clean (111) facet of Cu, reaction HfCp(NMe2)3 → C11H22HfN3* + H* (by C-H scission; HfCp(NMe2)3 = (cyclopentadienyl)tris(dimethylamido)hafnium) at a full inhibitor layer of butyltrihydroxysilane (bound by Si(nBu)(OH)3 → SiC4H11O3* + ½ H2; 5.4 per nm²), surface cell area 1.48 nm², p = 10 Pa by transition-state theory on rev-vdW-DF2//r2SCAN+rVV10 (remark: not checked against measurements; a surface atom is drawn up, over an unknown barrier; from a constrained structure, not a true saddle; the reference layer relaxed to a lower form; with estimated vibrations) → activation energy for reaction out of the adsorbed state from the Arrhenius equation at 250 °C 3.66 eV, log10 of the first-order rate constant for reaction of the adsorbed species, in s⁻¹, at 250 °C -22.6, log10 of the reaction probability at 250 °C -38.1
amorphous HfO2 with 6.7 OH per nm², reaction C8H17S* + H2O → OctSH + OH* at a full inhibitor layer of 1-octanethiol (bound by OctSH + OH* → C8H17S* + H2O; 4.2 per nm²), 1.19 nm² cell, gas at 10 Pa by transition-state theory on ωB97M-V//r2SCAN+rVV10 (remark: r2SCAN+rVV10 missed its lab check on layers' densities and losses; one patch of a glass that a learned potential made) → activation energy for reaction out of the adsorbed state from the Arrhenius equation at 250 °C 0.87 eV, log10 of the first-order rate constant for reaction of the adsorbed species, in s⁻¹, at 250 °C 4.2, log10 of the backward rate constant (s⁻¹) at 250 °C -0.1, E_A (Arrhenius) for volatile product desorption at 250 °C 1.86 eV, log10 of the desorption rate constant of the gaseous product in s⁻¹ at 250 °C 2.5, log10 of the reaction probability at 250 °C -2.2
amorphous SiO₂ with 4.1 × 10¹⁴ F atoms/cm², reaction RuCp2 → Ru(C5H5)* + C5H5* (opening one of the surface's Si-O bonds; RuCp2 = bis(cyclopentadienyl)ruthenium), surface cell area 1.45 nm², p = 10 Pa by transition-state theory on ωB97M-V//r2SCAN+rVV10 (remark: r2SCAN+rVV10 missed its lab check on sticking probabilities; one patch of a glass that a learned potential made; the slab has a lower form) → activation energy for reaction out of the adsorbed state from the Arrhenius equation at 250 °C 3.41 eV, log10 of the first-order rate constant for reaction of the adsorbed species, in s⁻¹, at 250 °C -20.2, log10 of the backward rate constant (s⁻¹) at 250 °C 11.2, log10 of the forward rate per site in s⁻¹ at 250 °C, ignoring the reverse reaction -26.8
bare TiN(100), reaction C12H28NSi* + H2 → SiMe2(nOct)(NMe2) + H* at a full inhibitor layer of (dimethylamino)dimethyl(octyl)silane (bound by SiMe2(nOct)(NMe2) → SiC12H28N* + ½ H2; 1.1 per nm²), 1.78 nm² cell, gas at 10 Pa by transition-state theory on optB88-vdW//r2SCAN+rVV10 (remark: r2SCAN+rVV10 missed its lab check on layers' densities and losses; crowded by its periodic images; the reference surface relaxed to a lower form) → activation energy for reaction out of the adsorbed state from the Arrhenius equation at 250 °C 0.65 eV, log10 of the first-order rate constant for reaction of the adsorbed species, in s⁻¹, at 250 °C 5.5, log10 of the backward rate constant (s⁻¹) at 250 °C 2.7, log10 of the reaction probability at 250 °C -13.9